Crystal  Symmetry  Case  Method  Result
SnTiSe4  -  2D slab, +1.6% equibiaxial in-plane strain  PW91  E_strain 4.334 meV per atom; avg. in-plane σ_2D (tension > 0) 1.050 N/m
RhPt7  P4/mmm  -  DFT (PBEsol)  volume 15.0 Å³/atom